Computed values

r²SCAN run on Cr4Ti5GeO18 [P1, no. 1] finished: frequency of the lowest-lying optic mode at the zone centre = 136 1/cm
r2SCAN+U run on PrRuO4 [P21/c, no. 14] finished: frequency of the lowest-lying optic mode at the zone centre = 47 1/cm